Simulation summary

At the r2SCAN+rVV10 level, CsAuSe3 [C2/c] (at 300 K) shows a median free path of the heat carriers of 6.1 nm, a median vg of heat-carrying phonons of 1.2 km/s and a median relaxation time of heat-carrying phonons of 4.5 ps.
At the r2SCAN+rVV10 level, monoclinic Cu2HgSnTeSe3 [Cm, no. 8] (at a temperature of 300 K) shows a median free path of the heat carriers of 61 nm, a median vg of heat-carrying phonons of 1.6 km/s and a median relaxation time of heat-carrying phonons of 33 ps.
At the r2SCAN meta-GGA level, AgTaTeO6 [P-31c] (at 600 K) shows a median free path of the heat carriers of 3.2 nm, a median vg of heat-carrying phonons of 2.1 km/s and a median relaxation time of heat-carrying phonons of 1.4 ps.
According to r2SCAN meta-GGA, orthorhombic ordered Mg0.75Cd0.25O [Cmmm, no. 65] (at a temperature of 300 K) has a median free path of the heat carriers of 23 nm, a median vg of heat-carrying phonons of 3.8 km/s and a median relaxation time of heat-carrying phonons of 6.6 ps.
According to r2SCAN meta-GGA, monoclinic GdS2 [P21/c, no. 14] (at a temperature of 600 K) has a median free path of the heat carriers of 9.3 nm, a median vg of heat-carrying phonons of 2.4 km/s and a median relaxation time of heat-carrying phonons of 3.8 ps.
At the r2SCAN+U level, orthorhombic Gd3FeO6 [Cmc21, no. 36] (at a temperature of 600 K) shows a median free path of the heat carriers of 27 nm, a median vg of heat-carrying phonons of 2.7 km/s and a median relaxation time of heat-carrying phonons of 8.1 ps.
According to r2SCAN meta-GGA, WC-type RuB (at a temperature of 300 K) has a median free path of the heat carriers of 68 nm, a median vg of heat-carrying phonons of 3.7 km/s and a median relaxation time of heat-carrying phonons of 18 ps.
According to r2SCAN+rVV10, K2BiScTe4 [P2/m] (at 300 K) has a median free path of the heat carriers of 16 nm, a median vg of heat-carrying phonons of 1.4 km/s and a median relaxation time of heat-carrying phonons of 11 ps.